When hexagonal Nb₅Si₃C (P6₃/mcm) is calculated with PBE, the density is 6.98 g/cm³, the energy above competing phases is -32 meV/atom, the cohesive energy is 6.96 eV/atom and the states at Fermi level is 0.50 per eV per atom.

We ran r2SCAN+U+rVV10 on Fe2OBr4 (C2/m) and found that its density is 3.77 g/cm³.

When DyAgAs2 (P4/nmm) is calculated with r²SCAN, the formation energy is -0.86 eV/atom.

When NaNbMo2Se3 (P21/m) is calculated with r²SCAN, the largest atomic moment is 0.09 μB, the magnetisation is 0.02 T, the size of the spin polarisation at Fermi level is 2 % and the lead of parallel spins over the best other order is 1 meV per magnetic atom.

We ran r²SCAN on TaCo2Be (Fm-3m) and found that its formation energy is -0.23 eV/atom.

When Ba2CaAl3Si3 (P63/mcm) is calculated with r²SCAN, the density is 3.38 g/cm³, the cohesive energy is 3.87 eV/atom and the states at Fermi level is 0.48 per eV per atom.

When BaAgAs (P63/mmc) is calculated with HSE06, the calculated band gap is 0.61 eV.

When Li3Fe2O5 (C2/m) is calculated with r²SCAN, the calculated least direct gap is 0.68 eV.